r2SCAN shifted to the HSE06 gap gives ScNbSi2O8 (I-4m2) a zero-frequency electronic refractive index of 2.00, an electronic part of the relative permittivity (ε$_{el}$) of 4.00, a refractive index at a wavelength of 589 nm of 2.04, a birefringence in the long-wavelength limit of 0.070, a birefringence at 589 nm of 0.072 and an Abbe number of 33.
r2SCAN shifted to the HSE06 gap gives Re$_4$Ge$_7$ (P$\bar{4}$c2) a zero-frequency electronic refractive index of 4.59, an electronic part of the relative permittivity (ε$_{el}$) of 21.1, a refractive index at a wavelength of 589 nm of 5.74, a birefringence in the long-wavelength limit of 0.314, a birefringence at 589 nm of 0.948 and a direct absorption onset at α = 1 μm⁻¹ of 1.61 eV.
r2SCAN+rVV10 shifted to the HSE06 gap predicts that Cs2Tb2HfTe6 (C2/m) has a zero-frequency electronic refractive index of 2.61, an electronic part of the relative permittivity (ε$_{el}$) of 6.79, a refractive index at a wavelength of 589 nm of 3.24, a birefringence in the long-wavelength limit of 0.274, a birefringence at 589 nm of 0.826 and a direct absorption onset at α = 1 μm⁻¹ of 2.20 eV.
r2SCAN+rVV10 shifted to the HSE06 gap gives C$_{38}$H$_{36}$ (P$\bar{1}$) a zero-frequency electronic refractive index of 2.17, an electronic part of the relative permittivity (ε$_{el}$) of 4.70, a birefringence in the long-wavelength limit of 1.156, a birefringence at 589 nm of 2.112, a direct absorption onset at α = 1 μm⁻¹ of 1.89 eV and a calculated absorption threshold measured from the band-gap energy of 0.20 eV.
r2SCAN shifted to the HSE06 gap gives YZnAsO (R$\bar{3}$m) a zero-frequency electronic refractive index of 2.87, an electronic part of the relative permittivity (ε$_{el}$) of 8.22, a refractive index at a wavelength of 589 nm of 3.16, a birefringence in the long-wavelength limit of 0.066, a birefringence at 589 nm of 0.057 and a direct absorption onset at α = 1 μm⁻¹ of 2.59 eV.
r2SCAN shifted to the HSE06 gap gives SrMg$_2$H$_6$ (P4/mmm) a zero-frequency electronic refractive index of 1.81, an electronic part of the relative permittivity (ε$_{el}$) of 3.29, a refractive index at a wavelength of 589 nm of 1.87, a birefringence in the long-wavelength limit of 0.033, a birefringence at 589 nm of 0.041 and an Abbe number of 23.
r2SCAN shifted to the HSE06 gap predicts that Na$_2$NiSeS (Cmc2$_1$) has a zero-frequency electronic refractive index of 2.36, an electronic part of the relative permittivity (ε$_{el}$) of 5.58, a refractive index at a wavelength of 589 nm of 2.58, a birefringence in the long-wavelength limit of 0.515, a birefringence at 589 nm of 0.682 and a direct absorption onset at α = 1 μm⁻¹ of 2.68 eV.
r2SCAN+U shifted to the HSE06 gap gives Na$_3$Mo(PO$_4$)$_2$ (P$\bar{3}$m1) a zero-frequency electronic refractive index of 1.73, an electronic part of the relative permittivity (ε$_{el}$) of 2.98, a refractive index at a wavelength of 589 nm of 1.76, a birefringence in the long-wavelength limit of 0.019, a birefringence at 589 nm of 0.019 and an Abbe number of 33.
r2SCAN shifted to the HSE06 gap gives Ba$_3$SrY$_2$Sb$_2$O$_{12}$ (R3) a zero-frequency electronic refractive index of 1.92, an electronic part of the relative permittivity (ε$_{el}$) of 3.67, a refractive index at a wavelength of 589 nm of 1.95, a birefringence in the long-wavelength limit of 0.008, a birefringence at 589 nm of 0.009 and an Abbe number of 47.
r2SCAN+U shifted to the HSE06 gap predicts that LiMnScF$_6$ (P$\bar{3}$1c) has a zero-frequency electronic refractive index of 1.49, an electronic part of the relative permittivity (ε$_{el}$) of 2.23, a refractive index at a wavelength of 589 nm of 1.50, a birefringence in the long-wavelength limit of 0.018, a birefringence at 589 nm of 0.019 and an Abbe number of 75.
r2SCAN+rVV10 shifted to the HSE06 gap gives BaSnSeS (P6$_3$mc) a zero-frequency electronic refractive index of 2.95, an electronic part of the relative permittivity (ε$_{el}$) of 8.69, a refractive index at a wavelength of 589 nm of 3.56, a birefringence in the long-wavelength limit of 0.383, a birefringence at 589 nm of 0.659 and a direct absorption onset at α = 1 μm⁻¹ of 1.45 eV.
r2SCAN+rVV10 shifted to the HSE06 gap gives CsLiCu$_2$Cl$_4$ (I222) a zero-frequency electronic refractive index of 1.71, an electronic part of the relative permittivity (ε$_{el}$) of 2.92, a refractive index at a wavelength of 589 nm of 1.74, a birefringence in the long-wavelength limit of 0.018, a birefringence at 589 nm of 0.027 and an Abbe number of 33.
r2SCAN+rVV10 shifted to the HSE06 gap predicts that PtTe$_2$F (C2/m) has a zero-frequency electronic refractive index of 4.10, an electronic part of the relative permittivity (ε$_{el}$) of 16.8, a refractive index at a wavelength of 589 nm of 4.51, a birefringence in the long-wavelength limit of 1.328, a birefringence at 589 nm of 1.562 and a direct absorption onset at α = 1 μm⁻¹ of 0.65 eV.
r2SCAN+U shifted to the HSE06 gap gives CsIn$_2$CrF$_6$ (Pnnm) a zero-frequency electronic refractive index of 1.75, an electronic part of the relative permittivity (ε$_{el}$) of 3.06, a refractive index at a wavelength of 589 nm of 1.80, a birefringence in the long-wavelength limit of 0.053, a birefringence at 589 nm of 0.059 and an Abbe number of 20.
r2SCAN+rVV10 shifted to the HSE06 gap predicts that KNaIrCl$_6$ (P$\bar{3}$1c) has a zero-frequency electronic refractive index of 1.96, an electronic part of the relative permittivity (ε$_{el}$) of 3.86, a refractive index at a wavelength of 589 nm of 1.81, a birefringence in the long-wavelength limit of 0.058, a birefringence at 589 nm of 0.078 and a direct absorption onset at α = 1 μm⁻¹ of 1.44 eV.
r2SCAN+U shifted to the HSE06 gap predicts that Mn(SO$_4$)F (C2/c) has a zero-frequency electronic refractive index of 1.84, an electronic part of the relative permittivity (ε$_{el}$) of 3.39, a refractive index at a wavelength of 589 nm of 1.96, a birefringence in the long-wavelength limit of 0.357, a birefringence at 589 nm of 0.509 and a direct absorption onset at α = 1 μm⁻¹ of 2.68 eV.